Calculated properties

Task: estimate the PBEsol result for CV2 in P-3m1, trigonal (+2% uniaxial strain along [0001]) (remark: without LO-TO splitting).
Answer: highest Γ-point phonon frequency 698 cm⁻¹